DFT results

## Zr3NbTe8 (R-3m)
HISS results
density of states within about 0.4 eV of the Fermi level: 0.321 states/eV per atom

## Cu<sub>6</sub>ScSi<sub>2</sub> (P4/mmm), neutral Si antisite on the Cu site (12-fold site), 36 atoms/cell
GGA-PBEsol results
density of states within about 0.4 eV of the Fermi level: 0.328 states/eV per atom

## GaZnNi (P4<sub>2</sub>/mmc), neutral vacant Ni site, 24 atoms/cell
GGA-PBEsol results
density of states within about 0.4 eV of the Fermi level: 0.367 states/eV per atom

## Al<sub>3</sub>Mo<sub>4</sub> (I4/mmm), Mn-for-Mo substitution (next to 6 Al and 8 Mo), 1 out of 20
SG4 results
density of states within about 0.4 eV of the Fermi level: 0.550 states/eV per atom

## Zn<sub>2</sub>AuCaGe (I4mm), neutral Ca antisite on the Au site, 25 atoms/cell
GGA-PBEsol results
density of states within about 0.4 eV of the Fermi level: 0.331 states/eV per atom

## GaMnVC (P-3m1), Co-for-Mn substitution, 1 out of 8
r2SCAN meta-GGA results
density of states within about 0.4 eV of the Fermi level: 0.441 states/eV per atom
spin polarisation near the Fermi level: -25.46 %
net spin moment of the cell: 16.42 μB
largest spin moment on one atom: 2.532 μB

## TiSc<sub>5</sub>As<sub>6</sub> (C2/m)
BEEF-vdW results
density of states within about 0.4 eV of the Fermi level: 0.325 states/eV per atom

## CoIrZr<sub>2</sub> (P4/mmm)
DFT-LDA results
remark: not the ground state
density of states within about 0.4 eV of the Fermi level: 1.023 states/eV per atom
spin polarisation near the Fermi level: -5.36 %
largest spin moment on one atom: 0.705 μB

## NiPdGe (P4/nmm), Au-for-Pd substitution, doped with 25% gold
vdW-DF-cx results
density of states within about 0.4 eV of the Fermi level: 0.397 states/eV per atom

## AlZnMg<sub>6</sub> (P3m1)
HISS results
density of states within about 0.4 eV of the Fermi level: 0.327 states/eV per atom

## ZnSrSb<sub>2</sub> (P4/nmm), neutral vacant Sb site (8-fold site), 32 atoms/cell
r2SCAN meta-GGA results
density of states within about 0.4 eV of the Fermi level: 0.225 states/eV per atom

## NbMnPd14 (P4/mmm), In substituting for Pd (site 1 of 5), 1 in 28
TASK results
density of states within about 0.4 eV of the Fermi level: 0.797 states/eV per atom
spin polarisation near the Fermi level: -5.88 %
net spin moment of the cell: 9.594 μB
largest spin moment on one atom: 4.303 μB

## A15 Nb<sub>3</sub>Si, Co-for-Nb substitution, 1 out of 24
r2SCAN meta-GGA results
density of states within about 0.4 eV of the Fermi level: 0.888 states/eV per atom

## Pt<sub>2</sub>Si (P31m), Cr-for-Si substitution (site 1 of 2), 1 out of 9
optB88-vdW results
density of states within about 0.4 eV of the Fermi level: 0.377 states/eV per atom
spin polarisation near the Fermi level: 38.40 %
net spin moment of the cell: 2.348 μB
largest spin moment on one atom: 2.330 μB

## Al<sub>4</sub>La (Immm), Y-for-La substitution, 1 out of 5
TM results
density of states within about 0.4 eV of the Fermi level: 0.486 states/eV per atom

## Cu<sub>3</sub>Ag<sub>5</sub> (P4mm), Fe-for-Cu substitution (site 1 of 3), 1 out of 12
r²SCAN+rVV10 results
density of states within about 0.4 eV of the Fermi level: 0.328 states/eV per atom
spin polarisation near the Fermi level: -15.88 %
net spin moment of the cell: 3.215 μB
largest spin moment on one atom: 3.158 μB

## W<sub>2</sub>NbC<sub>3</sub> (P-6m2), S-for-C substitution (next to 6 W), 1 out of 12
GGA-PBEsol results
density of states within about 0.4 eV of the Fermi level: 0.317 states/eV per atom

## IrBi3O7 (Cmcm), S substituting for O (site 2 of 4), 1 in 28
HSE06 hybrid DFT results
density of states within about 0.4 eV of the Fermi level: 0.177 states/eV per atom

## SnNiSc (P-62m)
EV93 results
density of states within about 0.4 eV of the Fermi level: 0.412 states/eV per atom

## NiCu<sub>4</sub>Si<sub>2</sub>S<sub>7</sub> (P1), Ge-for-Si substitution, 1 out of 4
HSE06 hybrid DFT results
density of states within about 0.4 eV of the Fermi level: 0.008 states/eV per atom
net spin moment of the cell: 4 μB
largest spin moment on one atom: 1.451 μB

## ordered Ta<sub>1.5</sub>Nb<sub>2.5</sub>W<sub>3</sub> (Amm2)
r2SCAN meta-GGA results
density of states within about 0.4 eV of the Fermi level: 0.804 states/eV per atom
energy of mixing from Ta4W3 and Nb4W3 in the I4/mmm structure: 0.937 meV/atom

## AlCo<sub>6</sub>Mo (P-6m2), Fe-for-Co substitution (site 2 of 2), 1 out of 18
GGA-PBEsol results
density of states within about 0.4 eV of the Fermi level: 1.208 states/eV per atom
spin polarisation near the Fermi level: -32.72 %
net spin moment of the cell: 15.45 μB
largest spin moment on one atom: 2.062 μB

## orthorhombic CaVO3 (Pnma)
GGA-PBEsol results
density of states within about 0.4 eV of the Fermi level: 0.391 states/eV per atom

## Al<sub>3</sub>NiY<sub>3</sub>Ge<sub>2</sub> (P31m)
r²SCAN+SOC results
density of states within about 0.4 eV of the Fermi level: 0.431 states/eV per atom